First-principles data

| compound | system | functional | remark | result |
|---|---|---|---|---|
| F-substituted GaN(0001) (8.6 NH2 replaced per nm², top Ga initially 75% NH2-capped and 25% NH3-capped) | reaction NH2(surface) + HF(g) → F(surface) + NH3(g), surface unit cell of 1.05 nm² | RPBE//r²SCAN+rVV10 | not checked against measurements; the polar slab has an unscreened field | mean reaction energy (from zero up to this coverage) -1.06 eV; mean reaction energy (from 5.7 per nm² up to this coverage) -0.68 eV |
| amorphous In-Ga-Zn-O (In:Ga:Zn = 5:1:6) | O atom (bonded to 2 In and 1 Zn; 2.95 Å from the defect) at interstitial H (charge -1; as H on metal; nearest metals In at 1.9 Å, In at 2.0 Å, In at 2.2 Å, Zn at 2.9 Å and In at 3.5 Å) | r²SCAN | not checked against measurements; a learned potential made the glass; usually not the lowest form at this charge; includes a lasting rearrangement of the glass; without the cell's charged background, about 0.2 eV higher per unit of positive charge; with the core hole its sign may differ | initial-state O 1s binding-energy shift (relative to its element's mean in the defect-free film) -0.48 eV; initial-state O 1s binding-energy shift (relative to the same atom without the defect) -0.01 eV |
| hydrogen-free a-SiOC containing 9 at.% carbon (Si42C10O64 cell) | one He atom, at one cell's lowest site, centred 2.97 Å from the nearest atom of the undisturbed glass, closest contacts He to O 2.98 Å and He to O 3.07 Å, at rest | r²SCAN+rVV10 | the glass is a bond-switching model | harmonic wavenumber of the guest with the glass held still (highest mode) 120 cm-1; harmonic wavenumber of the guest with the glass held still (2nd highest mode) 90 cm-1 |
| Al-decorated Σ3(111)/[1-10] coherent twin GB in fcc-Rh | 1.33 solute atoms/nm² | r²SCAN | this method missed its lab check | segregation energy from its most stable site in bulk Rh (negative if bound) (most stable site) -0.09 eV |
| amorphous Si3N4 with 4.3 F and 4.3 NH per nm² | full inhibitor layer of aniline (bound by aniline → C6H6N* + H*, opening a bond of the surface), 1.16 nm² cell, 3.4 molecules per nm² | r²SCAN+rVV10 | this method missed its lab check on layers' densities and losses; one patch of a glass that a learned potential made; the slab has a lower form; this layer may not form | mean reaction energy per molecule -1.26 eV; reaction energy of putting back the most weakly held molecule -0.93 eV |
| bare Cu(111) | tricarbonyl(trimethylenemethane)ruthenium adsorbed on a full inhibitor layer of diethyl sulfide (bound by Et2S → C4H9S* + ½ H2; 2.7 per nm²), less one molecule per cell,, 1.48 nm² cell | transition-state theory on r²SCAN+rVV10 | not checked against measurements; the inhibitors move aside, over an unknown barrier; with estimated vibrations | Arrhenius activation energy of molecular desorption (250 °C) 0.92 eV; log10 of the prefactor of molecular desorption in s⁻¹ (250 °C) 17.6; log10 of the rate constant of molecular desorption in s⁻¹ (150 °C) 6.6; log10 of the rate constant of molecular desorption in s⁻¹ (250 °C) 8.8; log10 of the rate constant of molecular desorption in s⁻¹ (350 °C) 10.2 |
| a-Al2O3 (7.2 OH/nm²) | reaction O-H* + HfCl4 → O-HfCl3* + HCl, surface cell area 1.11 nm², p = 10 Pa | transition-state theory on rev-vdW-DF2//r²SCAN+rVV10 | this method missed its lab check on sticking probabilities; includes a surface proton's move; one patch of a glass that a learned potential made; other bonds change too; the saddle may be that of another motion; the slab has a lower form | Arrhenius activation energy of the reaction from the adsorbed state (250 °C) 0.75 eV; log10 of the rate constant of the reaction from the adsorbed state in s⁻¹ (250 °C) 7.1 |
| SiH2I* → SiH2* + I* on the Si-terminated (10-11) surface of hexagonal MoSi2 | - | RPBE//rev-vdW-DF2 | the surface itself rearranges | activation barrier from the adsorbed reactant 0.08 eV |